DFT results

calcium phosphide CaP4 [P21/c, No. 14] by GGA-PBEsol => V/N 23 Å^3/atom
silver gold oxide Ag5AuO4 [C2/m, No. 12] by r²SCAN => V/N 17 Å^3/atom
Sc4RhPd3 [P4/mmm] by GGA-PBEsol => V/N 17 Å^3/atom
Mg-Y-Hg-Tl compound MgYHgTl [F-43m, No. 216] by SevenNet-0 (machine-learned potential) => V/N 24 Å^3/atom